LDA gives polar o-HfO2 with 3.12% of the cations replaced by Ca and 1.56% of the O sites left vacant as compensation (lattice-matched to the polar phase's (001) plane under -3% biaxial strain, own minimum-energy orientation, cation disorder from a single Hf31CaO63 SQS) (remark: not checked against measurements) a smallest pseudocubic lattice constant of 4.831 angstrom, an intermediate pseudo-cubic cell parameter of 5.030 angstrom and a longest pseudocubic lattice parameter of 5.247 angstrom.

r2SCAN gives polar orthorhombic (Pca21) ZrO2 with Mg on 3.12% of the cation sites and compensating vacancies on 1.56% of the O sites (clamped to the polar phase's (001) plane at -2% biaxial strain, in its own lowest orientation, one quasi-random Zr31MgO63 cell) (remark: not checked against measurements) a smallest pseudocubic lattice constant of 4.969 angstrom, an intermediate pseudo-cubic cell parameter of 5.171 angstrom and a longest pseudocubic lattice parameter of 5.299 angstrom.

r2SCAN gives (Gd,Ce):ZrO2, tetragonal P42/nmc, 12.5% Gd plus 6.25% Ce cation-site substitution with compensating vacancies on 3.12% of O sites (fully relaxed, single Zr26Gd4Ce2O62 SQS) (remark: not checked against measurements; the tetragonal cell has distorted in this method) a smallest pseudocubic lattice constant of 5.175 angstrom, an intermediate pseudo-cubic cell parameter of 5.182 angstrom and a longest pseudocubic lattice parameter of 5.235 angstrom.

HSE06 gives monoclinic (P21/c) Hf0.5Zr0.5O2 with Al on 12.5% and Si on 6.25% of cation sites and compensating vacancies on 3.12% of O sites (fully relaxed, single Hf13Zr13Al4Si2O62 SQS) (remark: not checked against measurements) a smallest pseudocubic lattice constant of 5.083 angstrom, an intermediate pseudo-cubic cell parameter of 5.122 angstrom and a longest pseudocubic lattice parameter of 5.329 angstrom.

LDA predicts that aluminum- and fluorine-doped HfO2 in the nonpolar Pbcn o-phase (6.25% of cation sites and 3.12% of anion sites, respectively) (fully relaxed, single Hf30Al2O62F2 SQS) (remark: not checked against measurements) has a smallest pseudocubic lattice constant of 4.861 angstrom, an intermediate pseudo-cubic cell parameter of 5.117 angstrom and a longest pseudocubic lattice parameter of 5.609 angstrom.

r2SCAN predicts that Nd-doped monoclinic HfO2 (P21/c) with Nd on 6.25% of cation sites and charge-compensating vacancies on 1.56% of O sites (lattice-matched to the polar phase's (001) plane under -2% biaxial strain, own minimum-energy orientation, cation disorder from a single Hf30Nd2O63 SQS) (remark: not checked against measurements) has a smallest pseudocubic lattice constant of 4.953 angstrom, an intermediate pseudo-cubic cell parameter of 5.169 angstrom and a longest pseudocubic lattice parameter of 5.377 angstrom.

r2SCAN gives tetragonal (P42/nmc) HfO2 with Y on 18.8% of the cation sites and compensating vacancies on 4.69% of the O sites (stress-free, one quasi-random Hf26Y6O61 cell) (remark: the tetragonal cell is distorted, and is tetragonal only on average; nearer to cubic than to tetragonal) a smallest pseudocubic lattice constant of 5.120 angstrom, an intermediate pseudo-cubic cell parameter of 5.127 angstrom and a longest pseudocubic lattice parameter of 5.155 angstrom.

r2SCAN+rVV10 predicts that the non-polar orthorhombic Pbcn polymorph of HfO2 with 6.25 cat.% Sn and uncompensated vacancies on 3.12% of O sites (fully relaxed, single Hf30Sn2O62 SQS) (remark: not checked against measurements) has a smallest pseudocubic lattice constant of 4.905 angstrom, an intermediate pseudo-cubic cell parameter of 5.195 angstrom and a longest pseudocubic lattice parameter of 5.694 angstrom.

PBEsol gives Al-doped monoclinic ZrO2 (P21/c) with Al on 6.25% of cation sites and charge-compensating vacancies on 1.56% of O sites (fully relaxed, single Zr30Al2O63 SQS) (remark: not checked against measurements) a smallest pseudocubic lattice constant of 5.125 angstrom, an intermediate pseudo-cubic cell parameter of 5.170 angstrom and a longest pseudocubic lattice parameter of 5.297 angstrom.

LDA predicts that HfO2 in the tetragonal P42/nmc structure with Cr replacing 12.5% of the cations, charge-balanced by vacancies on 3.12% of the O sites (fully relaxed, single Hf28Cr4O62 SQS) (remark: not checked against measurements; the tetragonal cell is distorted, and is tetragonal only on average) has a smallest pseudocubic lattice constant of 4.976 angstrom, an intermediate pseudo-cubic cell parameter of 5.016 angstrom and a longest pseudocubic lattice parameter of 5.057 angstrom.

r2SCAN gives polar orthorhombic (Pca21) Hf0.5Zr0.5O2 (clamped to the polar phase's (111) plane at -2% biaxial strain, in its own lowest orientation, one quasi-random Hf16Zr16O64 cell) (remark: not checked against measurements) a smallest pseudocubic lattice constant of 5.025 angstrom, an intermediate pseudo-cubic cell parameter of 5.040 angstrom and a longest pseudocubic lattice parameter of 5.217 angstrom.

r2SCAN+rVV10 gives C-doped t-ZrO2 (P42/nmc, 6.25% C on cation sites) (fully relaxed, single Zr30C2O64 SQS) (remark: not checked against measurements; the tetragonal cell is distorted, and is tetragonal only on average) a smallest pseudocubic lattice constant of 5.097 angstrom, an intermediate pseudo-cubic cell parameter of 5.101 angstrom and a longest pseudocubic lattice parameter of 5.197 angstrom.

r2SCAN predicts that tetragonal (P42/nmc) Hf0.5Zr0.5O2 with Gd on 6.25% of the cation sites, Ga on 6.25% of the cation sites and compensating vacancies on 3.12% of the O sites (stress-free, one quasi-random Hf14Zr14Gd2Ga2O62 cell) (remark: not checked against measurements) has a smallest pseudocubic lattice constant of 5.092 angstrom, an intermediate pseudo-cubic cell parameter of 5.133 angstrom and a longest pseudocubic lattice parameter of 5.134 angstrom.

r2SCAN predicts that antipolar orthorhombic (Pbca) ZrO2 with Y on 6.25% of the cation sites and compensating vacancies on 1.56% of the O sites (clamped to the polar phase's (111) plane at -1% biaxial strain, in its own lowest orientation, one quasi-random Zr30Y2O63 cell) (remark: not checked against measurements) has a smallest pseudocubic lattice constant of 5.047 angstrom, an intermediate pseudo-cubic cell parameter of 5.111 angstrom and a longest pseudocubic lattice parameter of 5.263 angstrom.

r2SCAN+rVV10 predicts that non-polar orthorhombic (Pbcn) HfO2 with Al on 6.25% of the cation sites, compensating vacancies on 1.56% of the O sites and uncompensated vacancies on 1.56% of the O sites (fully relaxed, single Hf30Al2O62 SQS) (remark: not checked against measurements) has a smallest pseudocubic lattice constant of 4.893 angstrom, an intermediate pseudo-cubic cell parameter of 5.161 angstrom and a longest pseudocubic lattice parameter of 5.639 angstrom.

PBEsol gives HfO2:Gd,Nb (12.5 and 12.5 cat%, respectively) in the monoclinic P21/c phase (fully relaxed, single Hf24Gd4Nb4O64 SQS) (remark: not checked against measurements) a smallest pseudocubic lattice constant of 5.123 angstrom, an intermediate pseudo-cubic cell parameter of 5.213 angstrom and a longest pseudocubic lattice parameter of 5.290 angstrom.

r2SCAN predicts that ZrO2 in the tetragonal P42/nmc structure with Cd replacing 3.12% of the cations, charge-balanced by vacancies on 1.56% of the O sites (fully relaxed, single Zr31CdO63 SQS) (remark: not checked against measurements) has a smallest pseudocubic lattice constant of 5.100 angstrom, an intermediate pseudo-cubic cell parameter of 5.100 angstrom and a longest pseudocubic lattice parameter of 5.219 angstrom.

PBEsol predicts that monoclinic (P21/c) Hf0.5Zr0.5O2 with Y on 6.25% of the cation sites, Ce on 3.12% of the cation sites and compensating vacancies on 1.56% of the O sites (stress-free, one quasi-random Zr15Hf14Y2CeO63 cell) has a smallest pseudocubic lattice constant of 5.160 angstrom, an intermediate pseudo-cubic cell parameter of 5.208 angstrom and a longest pseudocubic lattice parameter of 5.319 angstrom.

r2SCAN+rVV10 gives Sc/F co-doped HfO2 (antipolar o-phase, Pbca, 12.5% Sc on cation sites, 6.25% F on anion sites) (fully relaxed, single Hf28Sc4O60F4 SQS) (remark: not checked against measurements) a smallest pseudocubic lattice constant of 4.992 angstrom, an intermediate pseudo-cubic cell parameter of 5.060 angstrom and a longest pseudocubic lattice parameter of 5.214 angstrom.

r2SCAN gives antipolar orthorhombic (Pbca) ZrO2 with uncompensated vacancies on 4.69% of the O sites (stress-free, Zr32O61 cell) (remark: not checked against measurements) a smallest pseudocubic lattice constant of 5.048 angstrom, an intermediate pseudo-cubic cell parameter of 5.070 angstrom and a longest pseudocubic lattice parameter of 5.270 angstrom.

LDA gives Al:HfO2 in the antipolar Pbca phase, 6.25 cation% Al, with compensating V_O on 1.56% of O sites (lattice-matched to the polar phase's (001) plane under +2% biaxial strain, own minimum-energy orientation, cation disorder from a single Hf30Al2O63 SQS) (remark: not checked against measurements) a smallest pseudocubic lattice constant of 4.856 angstrom, an intermediate pseudo-cubic cell parameter of 5.058 angstrom and a longest pseudocubic lattice parameter of 5.270 angstrom.

r2SCAN+rVV10 gives co-substituted orthorhombic HfO2 (space group Pbcn, No. 60) with cation-site occupancies of 12.5% Al and 6.25% Ce and 3.12% of the O sublattice unoccupied to balance the charge (fully relaxed, single Hf26Al4Ce2O62 SQS) (remark: not checked against measurements) a smallest pseudocubic lattice constant of 4.913 angstrom, an intermediate pseudo-cubic cell parameter of 5.165 angstrom and a longest pseudocubic lattice parameter of 5.575 angstrom.

r2SCAN predicts that antipolar orthorhombic (Pbca) HfO2 with Ca on 6.25% of the cation sites and Mo on 6.25% of the cation sites (stress-free, one quasi-random Hf28Ca2Mo2O64 cell) (remark: not checked against measurements) has a smallest pseudocubic lattice constant of 5.015 angstrom, an intermediate pseudo-cubic cell parameter of 5.077 angstrom and a longest pseudocubic lattice parameter of 5.229 angstrom.

r2SCAN+rVV10 gives In:Hf0.5Zr0.5O2 in the antipolar Pbca phase, 12.5 cation% In, with compensating V_O on 3.12% of O sites (fully relaxed, single Hf14Zr14In4O62 SQS) (remark: not checked against measurements) a smallest pseudocubic lattice constant of 5.050 angstrom, an intermediate pseudo-cubic cell parameter of 5.069 angstrom and a longest pseudocubic lattice parameter of 5.237 angstrom.